collision-limit rate theory on ωB97M-V//ωB97X-D3(BJ) run on gas-phase ligand exchange SnCl2 + SiH3N(CH3)2 → Sn(N(CH3)2)Cl + SiH3Cl (remark: not checked against measurements; no saddle was found, and the real rate may be far lower) finished: log10 of an upper bound on the reaction probability per collision (100 °C, high-pressure limit) = -5.5, log10 of an upper bound on the reaction probability per collision (200 °C, high-pressure limit) = -4.5, log10 of an upper bound on the reaction probability per collision (300 °C, high-pressure limit) = -3.9, log10 of an upper bound on the reaction probability per collision (400 °C, high-pressure limit) = -3.4